First-principles data

compound & symmetry & theory & result \\
\hline
Ti2PtSi2 & P4/mbm & DFT-r2SCAN & states at Fermi level with spin-orbit coupling 0.60 per eV per atom; cohesive energy with spin-orbit coupling 5.68 eV/atom \\
monoclinic La2NiAu & P21/m & DFT-r2SCAN & states at Fermi level with spin-orbit coupling 0.78 per eV per atom \\
tetragonal RhPtGa2 & P4/mmm & DFT-r2SCAN & states at Fermi level with spin-orbit coupling 0.30 per eV per atom \\
tetragonal WPt12Zn3 & P4/mmm & DFT-r2SCAN & states at Fermi level with spin-orbit coupling 0.80 per eV per atom; cohesive energy with spin-orbit coupling 4.95 eV/atom \\
PbSn2As2 & R-3m & r2SCAN+rVV10 & states at Fermi level with spin-orbit coupling 0.30 per eV per atom \\
La8In2Sn & Immm & DFT-r2SCAN & states at Fermi level with spin-orbit coupling 0.96 per eV per atom \\
Hf2NiRhCu2Al2 & P-4m2 & DFT-r2SCAN & states at Fermi level with spin-orbit coupling 0.54 per eV per atom; cohesive energy with spin-orbit coupling 5.19 eV/atom \\
monoclinic Hf4Fe2Bi5 & P2/m & r2SCAN+rVV10 & states at Fermi level with spin-orbit coupling 0.53 per eV per atom \\
cubic Ag2CuSn & F-43m & DFT-r2SCAN & states at Fermi level with spin-orbit coupling 0.22 per eV per atom \\
cubic MnCuAuZn & F-43m & DFT-r2SCAN & states at Fermi level with spin-orbit coupling 0.36 per eV per atom \\
In3Ga9Sn2 & Immm & DFT-r2SCAN & states at Fermi level with spin-orbit coupling 0.37 per eV per atom \\
hexagonal MnSb & - & DFT-r2SCAN & states at Fermi level with spin-orbit coupling 0.39 per eV per atom \\
orthorhombic MoIr2Al8 & Immm & DFT-r2SCAN & states at Fermi level with spin-orbit coupling 0.12 per eV per atom \\
tetragonal PtCuZn2 & I4/mmm & DFT-r2SCAN & states at Fermi level with spin-orbit coupling 0.29 per eV per atom; cohesive energy with spin-orbit coupling 3.38 eV/atom \\
tetragonal Ti2FePt & P4/mmm & DFT-r2SCAN & states at Fermi level with spin-orbit coupling 0.55 per eV per atom; cohesive energy with spin-orbit coupling 5.36 eV/atom \\
tetragonal Ni4Rh4Pt & I4/mmm & DFT-r2SCAN & states at Fermi level with spin-orbit coupling 0.84 per eV per atom; cohesive energy with spin-orbit coupling 4.94 eV/atom \\
PbCeOS2 & P4/nmm & DFT-r2SCAN & states at Fermi level with spin-orbit coupling 0.82 per eV per atom \\
hexagonal Hf4C2BiP & P-6m2 & DFT-r2SCAN & states at Fermi level with spin-orbit coupling 0.41 per eV per atom \\
monoclinic AuSn4Sb2 & C2/m & r2SCAN+rVV10 & states at Fermi level with spin-orbit coupling 0.34 per eV per atom \\
monoclinic MoCoPt6 & C2/m & DFT-r2SCAN & states at Fermi level with spin-orbit coupling 0.73 per eV per atom \\
cubic ScHfCu4 & F-43m & DFT-r2SCAN & states at Fermi level with spin-orbit coupling 0.70 per eV per atom; cohesive energy with spin-orbit coupling 4.40 eV/atom \\
monoclinic Ba2Sn2Sb2P & C2/m & r2SCAN+rVV10 & states at Fermi level with spin-orbit coupling 0.28 per eV per atom \\
hexagonal Ti4GeC2Bi & P-6m2 & DFT-r2SCAN & states at Fermi level with spin-orbit coupling 0.56 per eV per atom \\
La2Co2SnSi & P4mm & DFT-r2SCAN & states at Fermi level with spin-orbit coupling 0.55 per eV per atom \\